Computed values

Compound	Case	Functional	Remark	Uncorrected formation energy of the extra H referenced to H$_2$ at 0 K [eV]
a shorted capacitor of polar (Pca21) Hf0.5Zr0.5O2 (001) between W(110) electrodes	8 cation planes thick, ordered alloy, bcc W strained to fit the film, abrupt single-domain model, polarization counted from cubic fluorite, polarized from bottom to top, with one added H atom between cation planes 5 and 6 from the bottom, one per 79 Å², neutral cell	PBEsol with a finer k-mesh on r²SCAN+rVV10 geometries	not checked against measurements	0.79
ferroelectric Pca2_1 Hf$_{0.5}$Zr$_{0.5}$O$_2$(001) film sandwiched between Mo(110) electrodes under short-circuit conditions	8 cation planes thick, ordered alloy, bcc Mo strained to fit the film, abrupt single-domain model, polarization counted from cubic fluorite, polarized from bottom to top, with one added H atom between cation planes 5 and 6 from the bottom, one per 79 Å², neutral cell	PBEsol with a finer k-mesh on r²SCAN+rVV10 geometries	not checked against measurements; includes a change in the film far from the defect	1.01